K2CoCl2F2 (No. 12) / r²SCAN+U / Bader volume averaged over K sites 20.1 Å3 / Bader volume averaged over Co sites 10.6 Å3 / Bader volume averaged over Cl sites 31.4 Å3 / Bader volume averaged over F sites 15.4 Å3
C2H6Ag2N12 (No. 15) / r²SCAN+rVV10 / Bader volume averaged over Ag sites 19.7 Å3 / Bader volume averaged over C sites 5.1 Å3 / Bader volume averaged over N sites 12.5 Å3 / Bader volume averaged over H sites 3.6 Å3